Formula & Symmetry & System & Method & Result \\
\hline
Hf2CSe & #160 & - & GGA-PBEsol & ab-plane ρ × λ 44.08 10⁻¹⁶ Ω m²; ρλ along the c-axis 59.08 10⁻¹⁶ Ω m²; Voigt-Reuss-Hill Poisson ratio ν_VRH 0.208; longitudinal sound speed in the polycrystalline material 5.337 km s⁻¹; transverse elastic wave velocity in the polycrystal 3.242 km s⁻¹; elastic-constant Debye temperature TD 428.5 K \\
Ba2CaAl & P4mm & on the lattice of Sr2CaAl & GGA-PBEsol & ab-plane ρ × λ 15.77 10⁻¹⁶ Ω m²; ρλ along the c-axis 37.09 10⁻¹⁶ Ω m² \\
Li2ScSb & #123 & - & r²SCAN & ab-plane ρ × λ 24.78 10⁻¹⁶ Ω m²; ρλ along the c-axis 62.24 10⁻¹⁶ Ω m² \\
Zn2AuY3 & #123 & - & GGA-PBEsol & ab-plane ρ × λ 13.96 10⁻¹⁶ Ω m²; ρλ along the c-axis 18.84 10⁻¹⁶ Ω m²; Voigt-Reuss-Hill Poisson ratio ν_VRH 0.290; longitudinal sound speed in the polycrystalline material 4.036 km s⁻¹; transverse elastic wave velocity in the polycrystal 2.194 km s⁻¹; elastic-constant Debye temperature TD 260.3 K \\
ZnLaGe2Si & #107 & - & GGA-PBEsol & ab-plane ρ × λ 9.639 10⁻¹⁶ Ω m²; ρλ along the c-axis 49.59 10⁻¹⁶ Ω m²; Voigt-Reuss-Hill Poisson ratio ν_VRH 0.393; longitudinal sound speed in the polycrystalline material 4.085 km s⁻¹; transverse elastic wave velocity in the polycrystal 1.718 km s⁻¹; elastic-constant Debye temperature TD 214.4 K \\
GaCuCaSr & #160 & - & r²SCAN & ab-plane ρ × λ 17.88 10⁻¹⁶ Ω m²; ρλ along the c-axis 18.96 10⁻¹⁶ Ω m² \\
InTi & #123 & - & LDA & ab-plane ρ × λ 10.35 10⁻¹⁶ Ω m²; ρλ along the c-axis 15.57 10⁻¹⁶ Ω m² \\
LuGeTe & #129 & - & GGA-PBEsol & ab-plane ρ × λ 10.80 10⁻¹⁶ Ω m²; ρλ along the c-axis 22.88 10⁻¹⁶ Ω m²; Voigt-Reuss-Hill Poisson ratio ν_VRH 0.241; longitudinal sound speed in the polycrystalline material 3.743 km s⁻¹; transverse elastic wave velocity in the polycrystal 2.188 km s⁻¹; elastic-constant Debye temperature TD 254.2 K \\
ScTe (scandium monotelluride) & #129 & - & GGA-PBEsol & ab-plane ρ × λ 13.34 10⁻¹⁶ Ω m²; ρλ along the c-axis 40.85 10⁻¹⁶ Ω m² \\
Ru2Ir & #139 & on the lattice of IrPt2 & GGA-PBEsol & ab-plane ρ × λ 4.327 10⁻¹⁶ Ω m²; ρλ along the c-axis 5.863 10⁻¹⁶ Ω m² \\
Ir2TiY & #123 & - & r²SCAN & ab-plane ρ × λ 14.98 10⁻¹⁶ Ω m²; ρλ along the c-axis 8.554 10⁻¹⁶ Ω m² \\
AlGa2Hf & #139 & - & r²SCAN & ab-plane ρ × λ 15.29 10⁻¹⁶ Ω m²; ρλ along the c-axis 14.92 10⁻¹⁶ Ω m² \\